Formula & Space group & Case & Theory & Remark & Result \\
\hline
Au$_4$In$_3$SbO$_8$ & #166 & - & HSE06 hybrid DFT & - & calculated band gap 2.30 eV \\
Ta$_2$Rh$_3$(100) slab & #43 & t$_{film}$ = 9.4 Å & r2SCAN meta-GGA & - & surface energy 2.54 J/m^2 \\
ordered HfS$_{0.2}$Se$_{1.8}$ & #156 & neutral missing selenium atom (VSe) (site 5 of 9), 45 atoms per supercell & r2SCAN+D3(BJ)-ATM & - & calculated largest gap near E$_F$ 0.488 eV; calculated gap between the highest occupied and lowest unoccupied levels 0.000 eV \\
Sr2MgAg & P4/mmm & - & GGA-PBEsol & doubtful & average band velocity magnitude at E$_F$ 3.987 10⁵ m/s \\